Calculated properties

crystal & symmetry & case & theory & remark & result \\
\hline
WVS4 & #12 & atomically thin sheet, 2 layers thick & optB88-vdW & - & mean density of states in a window of roughly ±0.2 eV centred on EF 0.504 states/eV per atom \\
YScInN3 & I4mm & (110) surface, 7.1 Å film & PBE & - & E_vac − E_CBM 2.96 eV \\
HfGeSi4N8 & #6 & - & PET-MAD-S 1.6+D3(BJ) (machine-learned potential) & - & E_form -1.15 eV atom⁻¹ \\
ZrTe2 & P-3m1 & Bi substituting for Te, under -0.75% of biaxial strain in the (0001) plane, 1 in 18 & LDA & doubtful: it includes the strain energy of another functional's geometry & substitution energy 1.41 eV \\
InGaS3 & #161 & (11-20) face, film 9.7 angstroms in thickness & PET-OMat-S (machine-learned potential) & - & surface energy γ 0.23 J/m2 \\
PtPdSi & #216 & neutral missing Si atom (v_{Si}), calculated in a cell of 24 atoms & PBE & doubtful & mean density of states in a window of roughly ±0.4 eV centred on EF 0.302 states/eV per atom \\
Ta2WMoS8 & Pmm2 & neutral Ta vacancy (site 1 of 2), 24-atom cell, from the pure elements & r²SCAN+D3(BJ) & - & energy of formation 6.62 eV \\
Li4MgHg2Ge & #160 & neutral antisite Li on the Hg sublattice (Li_{Hg}) (14-fold site), 32 atoms per supercell, pure elements as reference & PBE & doubtful: it includes the strain energy of another functional's geometry & energy of formation 0.18 eV \\
ordered Cd0.5Zn0.5S0.5Se0.5 & #156 & (11-20) face, film 4.1 angstroms in thickness & PBE & - & valence band maximum below the vacuum level 6.13 eV \\
SnSb2Te4 & #166 & atomically thin sheet, 2 layers thick & rVV10 & - & E_vac − E_CBM 4.55 eV \\
ordered In0.5Ga0.5Se & #8 & - & HSE06@PBE & - & computed bandgap 1.50 eV \\
monoclinic NaOH & - & (010) face, film 10.1 angstroms in thickness & HSE06@PBE & - & computed minimum direct band gap 4.385 eV \\
HfTiO4 & Pc & - & PBE & - & mean Ti–neighbor distance (5 nearest neighbors) 1.948 Å \\
ordered Cd0.25Zn0.75O & #156 & Cu substituting for Zn (Cu_{Zn}) (site 2 of 3), 1 out of 12 & RPBE & - & total magnetic moment per cell 1 μB; largest atomic spin magnetic moment 0.544 μB \\
AgNiAl & #107 & (110) face, film 8.5 angstroms in thickness & PBE & - & vacuum work function 4.66 eV \\
La2Ni2In & #127 & neutral missing Ni atom (v_{Ni}), calculated in a cell of 30 atoms & PBEsol & - & mean density of states in a window of roughly ±0.4 eV centred on EF 0.744 states/eV per atom \\